Calculated properties

Crystal, Space group, System, Functional, Remark, Electron effective mass [electron masses]
Na2KSe3, Amm2, -, PBE+D3(BJ), doubtful: the gap is so narrow that the bands may be inverted, 0.33
SnF4, I4/mmm, (001)-plane biaxial strain: -0.8%, r2SCAN+D3(BJ), -, 0.56
ordered Sn0.5Ge0.25Si0.25O2, P2/m, -, DFT (PBEsol), -, 0.23
YSc2AlN4, I4/mmm, uniaxial strain ε = +1% along [100], LAK, -, 0.32
In2Al3BN6, P3m1, in the unit cell of Ga2Al3BN6, revPBE, -, 0.30
Mg6S4SeTe, P3m1, -, DFT (PBEsol), -, 0.23
Zr4GeO10, Immm, -, DFT (PBEsol), doubtful, 1.01
YSiGeNbO8, I-4m2, -, optB88-vdW, -, 2.44
ordered Mg0.5Zn0.5O, P3m1, (0001)-plane biaxial strain: -1.5%, DFT (PBEsol), -, 0.26
AuBiO2, P3m1, -, LAK, -, 0.70
HfGeO4, R-3m, -, DFT (PBEsol), -, 0.73
ordered In0.4Ga0.4Al0.2P, R3m, -, DFT (r2SCAN), -, 0.13
Cu6TaVSe8, P-4m2, -, DFT (PBEsol), -, 1.30
CrMoO6, -, "nanosheet, isotropic in-plane strain of +1%", DFT (LDA), -, 0.90
ZnSnO2, P4mm, -, DFT (LDA), -, 0.34
SnWO5, Cc, "uniaxial strain ∥ [010]: -3%, transverse dimensions constant", DFT (r2SCAN), doubtful, 1.34